Computed values

Sc2NiIrIn4 [No. 38] / DFT (r2SCAN) / bulk resistivity times mean free path along the axis where the product is largest: 20.9 ×10⁻¹⁶ Ω m²
BaSc2As2 [No. 139] / r2SCAN+rVV10 / bulk resistivity times mean free path along the axis where the product is largest: 220 ×10⁻¹⁶ Ω m²
Ti2Ir3Al2 [No. 166] / DFT (r2SCAN) / bulk resistivity times mean free path along the axis where the product is largest: 20.1 ×10⁻¹⁶ Ω m²
Ca2Ag5Zn5 [No. 47] / DFT (r2SCAN) / bulk resistivity times mean free path along the axis where the product is largest: 13.9 ×10⁻¹⁶ Ω m²
Zr2Be17 [No. 166] / DFT (r2SCAN) / bulk resistivity times mean free path along the axis where the product is largest: 18.9 ×10⁻¹⁶ Ω m²
YMgGa6 [No. 123] / DFT (r2SCAN) / bulk resistivity times mean free path along the axis where the product is largest: 9.69 ×10⁻¹⁶ Ω m²
ScPdAl [No. 62] / DFT (r2SCAN) / bulk resistivity times mean free path along the axis where the product is largest: 27.0 ×10⁻¹⁶ Ω m²
Ti2Nb5Mo [No. 139] / DFT (r2SCAN) / bulk resistivity times mean free path along the axis where the product is largest: 10.1 ×10⁻¹⁶ Ω m²
Y4SnCSb [No. 63] / DFT (r2SCAN) / bulk resistivity times mean free path along the axis where the product is largest: 31.1 ×10⁻¹⁶ Ω m²
Sr2MgAu3In4 [P-4m2] / DFT (r2SCAN) / bulk resistivity times mean free path along the axis where the product is largest: 18.3 ×10⁻¹⁶ Ω m²
TaW4Mo3 [No. 47] / DFT (r2SCAN) / bulk resistivity times mean free path along the axis where the product is largest: 10.0 ×10⁻¹⁶ Ω m²
In12SnBi7 [No. 148] / r2SCAN+rVV10 / bulk resistivity times mean free path along the axis where the product is largest: 24.9 ×10⁻¹⁶ Ω m²
Ba7ZnBi2O2 [I4/mmm] / r2SCAN+rVV10 / bulk resistivity times mean free path along the axis where the product is largest: 218 ×10⁻¹⁶ Ω m² / current spin polarization: -79 %
Sr3Ir2Ga9 [No. 71] / DFT (r2SCAN) / bulk resistivity times mean free path along the axis where the product is largest: 49.0 ×10⁻¹⁶ Ω m²
Ti5WGa4 [No. 123] / DFT (r2SCAN) / bulk resistivity times mean free path along the axis where the product is largest: 72.9 ×10⁻¹⁶ Ω m² / current spin polarization: -16 %
YMgAu4 [C2/m] / DFT (r2SCAN) / bulk resistivity times mean free path along the axis where the product is largest: 15.1 ×10⁻¹⁶ Ω m²